Calculated properties

SevenNet-0 (machine-learned potential) predicts that Ca$_{3}$PF$_{3}$ (No. 11) has a V/N of 21 Å³ per atom.